Q: What does r²SCAN+rVV10 give for C8H17N5O2 (space group P-1, no. 2)?
A: The N 2p orbital occupancy per atom is 3.9 and the centre of gravity of the occupied N 2p states with respect to the top of the valence band is -4.07 eV.

Task: estimate the DFT-r2SCAN result for Pd2CaSiAs (space group I4mm, no. 107).
Answer: real part ε_1 of the complex permittivity for 633 nm light -1.6 and Im(ε) at 633 nm 14

Task: estimate the r²SCAN shifted to the HSE06 gap result for CrInS2 (space group Cm, no. 8).
Answer: refractive index at 589 nm for light polarized at 21° to a 3.83, refractive index at 28° from [001] at a wavelength of 589 nm 4.59 and refractive index along the b axis at 589 nm 5.08

Task: estimate the DFT-r2SCAN result for La2GeS5 (space group P2_1/c, no. 14).
Answer: dE_g/dP -23.8 meV/GPa, computed hydrostatic deformation potential of the gap (dE_g/dlnV) 1.41 eV, computed derivative of the smallest direct gap with respect to ln V 0.57 eV and B 59.1 GPa